Task: estimate the DFT-r2SCAN result for Sr2Ir2Ge2B [C2/m].
Answer: average imaginary part of the interband relative permittivity (800–2500 nm) 15

Task: estimate the DFT-r2SCAN result for Ho7Co4InGe12 [P4/m].
Answer: average imaginary part of the interband relative permittivity (800–2500 nm) 27